Simulation summary

Q: What does TASK give for the (110) surface of RbCuC2 (space group P4/mmm) (12.6 Å film)?
A: The ionization energy is 4.1 eV.